DFT results

| Compound | Symmetry | Case | experimental value | Method | Formation energy per atom [eV atom⁻¹] |
|---|---|---|---|---|---|
| U2Si | Pnma, orthorhombic | - | - | DFT (r2SCAN) | -0.31 |
| Mo2CsF7 | P4/mmm, tetragonal | - | - | DFT (r2SCAN) | -2.71 |
| GaAu2Mg | Fm-3m, cubic | - | - | DFT-PBE | -0.39 |
| LiSr2MnH6 | Fm-3m | - | - | DFT-PBE | -0.42 |
| TlRh2Mg | P4/mmm, tetragonal | - | - | DFT (r2SCAN) | -0.25 |
| Be2MgH6 | I4/mcm, tetragonal | - | - | DFT (r2SCAN) | -0.08 |
| W4ReAlC6 | R-3m | no spin | - | DFT (r2SCAN) | -0.03 |
| Fe3MnBaO7 | Cc, monoclinic | - | - | r2SCAN+U | -2.04 |
| OsF5 | C2221, orthorhombic | - | - | r2SCAN+rVV10 | -1.94 |
| AlKSiO4 | I-4, tetragonal | - | K2Al2Si2O8 (phase not stated): formation enthalpy -4217.1 kJ/mol (298 K) | DFT (r2SCAN) | -3.00 |
| ThCCl | C2/m, monoclinic | - | - | r2SCAN+rVV10 | -1.49 |
| Ca4P2O | I4/mmm | - | - | vdW-DF-cx | -1.80 |